Simulation summary

compound & symmetry & method & ρ [g/cc] & energy relative to competing phases [meV/atom] & cohesive energy [eV/atom] \\
\hline
rhombohedral LiPbCl$_{3}$ & R3c, rhombohedral & r2SCAN meta-GGA & 4.32 & 24 & 3.30 \\